Calculated properties

Au6ClInO8 [Fm-3m] was studied in DFT-r2SCAN, where its unscreened Drude plasma frequency ħω_p equals 2.03 eV, its lowest plasmon frequency equals 1.27 eV, its width of the transparent region above the plasmon frequency equals 0.00 eV, its solar absorptance at zero transmittance equals 70 %, its light transmittance τ_v of a 10 nm layer equals 83 % and its average interband ε₂ between 800 and 2500 nm equals 4.8.
Within DFT-r2SCAN, In2Pd2RhSnY3 [Amm2] is found to have an unscreened Drude plasma frequency ħω_p of 3.37 eV, a minimum Drude plasma frequency over polarization directions of 2.71 eV, a lowest plasmon frequency of 13.12 eV, a solar absorptance at zero transmittance of 48 %, a light transmittance τ_v of a 10 nm layer of 26 % and a width of the hyperbolic frequency range of 0.00 eV.
HfPd8 [I4/mmm] was studied in DFT-r2SCAN, where its unscreened Drude plasma frequency ħω_p equals 5.13 eV, its minimum Drude plasma frequency over polarization directions equals 4.98 eV, its lowest plasmon frequency equals 8.67 eV, its −ε_1/ε_2 at 633 nm equals 0.15, its solar absorptance at zero transmittance equals 36 % and its light transmittance τ_v of a 10 nm layer equals 24 %.
Pd6Sn2S [P-62m] was studied in DFT-r2SCAN, where its unscreened Drude plasma frequency ħω_p equals 3.90 eV, its minimum Drude plasma frequency over polarization directions equals 3.84 eV, its lowest plasmon frequency equals 13.76 eV, its −ε_1/ε_2 at 633 nm equals 0.31, its solar absorptance at zero transmittance equals 39 % and its light transmittance τ_v of a 10 nm layer equals 28 %.
Within DFT-r2SCAN, BPd6Zn2 [Fm-3m] is found to have an unscreened Drude plasma frequency ħω_p of 4.50 eV, a −ε_1/ε_2 at 633 nm of 0.48, a solar absorptance at zero transmittance of 36 %, a light transmittance τ_v of a 10 nm layer of 22 % and an average interband ε₂ between 800 and 2500 nm of 34.
Within DFT-r2SCAN, Ag2Au7Ga2 [Immm] is found to have an unscreened Drude plasma frequency ħω_p of 6.00 eV, a minimum Drude plasma frequency over polarization directions of 5.47 eV, a −ε_1/ε_2 at 633 nm of 1.5, a solar absorptance at zero transmittance of 23 %, a light transmittance τ_v of a 10 nm layer of 32 % and a width of the hyperbolic frequency range of 0.00 eV.
Within DFT-r2SCAN, MgAuGa2 [Cmcm] is found to have an unscreened Drude plasma frequency ħω_p of 6.44 eV, a minimum Drude plasma frequency over polarization directions of 5.14 eV, a lowest plasmon frequency of 13.26 eV, a −ε_1/ε_2 at 633 nm of 0.21, a solar absorptance at zero transmittance of 32 % and a light transmittance τ_v of a 10 nm layer of 15 %.
CaIn15Mg4 [P4/mmm] was studied in DFT-r2SCAN, where its unscreened Drude plasma frequency ħω_p equals 7.15 eV, its minimum Drude plasma frequency over polarization directions equals 6.49 eV, its lowest plasmon frequency equals 11.35 eV, its −ε_1/ε_2 at 633 nm equals 2.4, its solar absorptance at zero transmittance equals 12 % and its light transmittance τ_v of a 10 nm layer equals 16 %.
Pd2Sc2Si3 [Cmcm] was studied in DFT-r2SCAN, where its unscreened Drude plasma frequency ħω_p equals 2.63 eV, its minimum Drude plasma frequency over polarization directions equals 2.03 eV, its lowest plasmon frequency equals 17.61 eV, its solar absorptance at zero transmittance equals 48 %, its light transmittance τ_v of a 10 nm layer equals 24 % and its width of the hyperbolic frequency range equals 0.00 eV.
Within DFT-r2SCAN, AgInPtRh [F-43m] is found to have an unscreened Drude plasma frequency ħω_p of 5.22 eV, a −ε_1/ε_2 at 633 nm of 0.16, a solar absorptance at zero transmittance of 41 %, a light transmittance τ_v of a 10 nm layer of 26 % and an average interband ε₂ between 800 and 2500 nm of 27.
Ir2MgSi [P4/mmm] was studied in DFT-r2SCAN, where its unscreened Drude plasma frequency ħω_p equals 5.94 eV, its minimum Drude plasma frequency over polarization directions equals 5.76 eV, its solar absorptance at zero transmittance equals 42 %, its light transmittance τ_v of a 10 nm layer equals 36 % and its average interband ε₂ between 800 and 2500 nm equals 21.
Au6BaSr2 [P6/mmm] was studied in DFT-r2SCAN, where its unscreened Drude plasma frequency ħω_p equals 4.73 eV, its minimum Drude plasma frequency over polarization directions equals 3.67 eV, its lowest plasmon frequency equals 7.65 eV, its −ε_1/ε_2 at 633 nm equals 0.12, its solar absorptance at zero transmittance equals 48 % and its light transmittance τ_v of a 10 nm layer equals 41 %.